## amorphous InGaZnO_x (In/Ga/Zn molar ratio 5/1/6), In atom (bonded to 5 O; to 6 O without the defect; 2.34 Å from the defect) at an O vacancy (charge +2; the missing O was bonded to 3 In; nearest metals In at 2.3 Å, In at 2.5 Å, In at 3.0 Å, In at 3.2 Å and In at 3.3 Å)
HSE06 on r2SCAN geometries results
remark: such values missed their lab check, which had only other elements; a learned potential made the glass; includes a lasting rearrangement of the glass; the sign means little, as η is near 1
quadrupole coupling C_Q of ¹¹⁵In: -286 MHz

## amorphous InGaZnO_x (In/Ga/Zn molar ratio 3/2/1), In atom (bonded to 5 O; 2.59 Å from the defect) at interstitial H (charge +1; as a hydroxyl; nearest metals In at 2.4 Å, In at 2.6 Å, Ga at 2.6 Å, Ga at 2.6 Å and Zn at 2.7 Å)
r2SCAN meta-GGA results
remark: such values missed their lab check, which had only other elements; a learned potential made the glass
quadrupole coupling C_Q of ¹¹⁵In: -215 MHz
field-gradient asymmetry η: 0.87

## amorphous InGaZnO4, In atom (bonded to 6 O; 2.83 Å from the defect) at interstitial H (charge +1; as a hydroxyl; nearest metals Ga at 2.3 Å, Zn at 2.6 Å, In at 2.8 Å, In at 2.9 Å and In at 3.0 Å)
LAK on r2SCAN geometries results
remark: such values missed their lab check, which had only other elements; a learned potential made the glass; includes a lasting rearrangement of the glass
quadrupole coupling C_Q of ¹¹⁵In: 174 MHz

## amorphous InGaZnO_x (In/Ga/Zn molar ratio 1/1/4), In atom (bonded to 5 O; to 6 O without the defect; 2.29 Å from the defect) at an O vacancy (charge 0; the missing O was bonded to 1 In and 3 Zn; nearest metals Zn at 1.5 Å, Zn at 1.7 Å, Zn at 1.8 Å, In at 2.3 Å and Zn at 3.3 Å)
HSE06 on r2SCAN geometries results
remark: such values missed their lab check, which had only other elements; a learned potential made the glass
quadrupole coupling C_Q of ¹¹⁵In: -413 MHz

## amorphous In2O3 (a-In2O3), In atom (bonded to 6 O at 2.03 to 2.59 Å), pristine structure from quench run 4
HSE06 on r2SCAN geometries results
remark: such values missed their lab check, which had only other elements; a learned potential made the glass
quadrupole coupling C_Q of ¹¹⁵In: -283 MHz

## amorphous InGaZnO_x (In/Ga/Zn molar ratio 2/1/1), In atom (with a share of the trapped electrons; neighbours O at 2.16, 2.17 and 2.38 Å; nearest metal Zn at 2.71 Å; 5.19 Å from the defect) at interstitial H (charge -1; as a hydroxyl; nearest metals In at 2.5 Å, In at 2.7 Å, Zn at 2.8 Å, Zn at 2.8 Å and In at 2.9 Å)
r2SCAN meta-GGA results
remark: such values missed their lab check, which had only other elements; a learned potential made the glass; the structure isn't a minimum in HSE06; metals trap two of the electrons, and in HSE06 such forms are almost never as stable as charge +1; includes a lasting rearrangement of the glass
quadrupole coupling C_Q of ¹¹⁵In: 386 MHz
field-gradient asymmetry η: 0.74

## amorphous indium-gallium oxide (1:1 In:Ga), In atom (bonded to 6 O; to 5 O without the defect; 3.90 Å from the defect) at an O vacancy holding one H (charge -1; as H on metal; the missing O was bonded to 1 In and 2 Ga; nearest metals In at 1.5 Å, Ga at 1.7 Å, Ga at 2.7 Å, Ga at 3.5 Å and In at 3.7 Å)
LAK on r2SCAN geometries results
remark: such values missed their lab check, which had only other elements; a learned potential made the glass; metals trap two of the electrons, and in HSE06 such forms are almost never as stable as charge +1
quadrupole coupling C_Q of ¹¹⁵In: 239 MHz

## amorphous InGaZnO_x (In/Ga/Zn molar ratio 4/2/3), In atom (bonded to 5 O at 2.02 to 2.25 Å), pristine structure from quench run 3
LAK on r2SCAN geometries results
remark: such values missed their lab check, which had only other elements; a learned potential made the glass
quadrupole coupling C_Q of ¹¹⁵In: 206 MHz